DFT results

r2SCAN predicts that the (100) surface of BZrN2Cl (I-4m2) (5.9 Å film) has an ionization potential of 6.21 eV.

LDA gives a film with its surfaces parallel to the (110) planes of CaYIr (ca. 7 Å thick) an ionization potential of 3.39 eV.